First-principles data

crystal; space group; system; method; remark; result
Cs3BiSbBr9; P3m1; +2.4% [1-100] uniaxial strain, lateral dimensions fixed; PBE; -; "average nearest-neighbor distance ⟨dNN⟩ 3.061 Å; minimum first-shell coordination distance d_min of Bi 2.782 Å; maximum first-shell bond length around bismuth 3.010 Å"
Sn5S9Se; -; two-dimensional crystal, +2% in-plane biaxial strain; r2SCAN; doubtful; CBM depth below vacuum 5.29 eV
double perovskite La2CrFeO6; R-3; -1.5% uniaxial strain along [1-100]; PBEsol; -; "unit cell dimension c 13.36 Å; density ρ 6.899 g/cm³; average nearest-neighbor distance ⟨dNN⟩ 2.028 Å; minimum first-shell coordination distance d_min of Cr 1.931 Å; maximum first-shell bond length around chromium 1.939 Å; average lateral strain 0.759 %"
trigonal Te; P3_121; -; PBEsol+D3; -; lowest optical phonon frequency at Γ (imaginary shown as negative) 75.83 cm⁻¹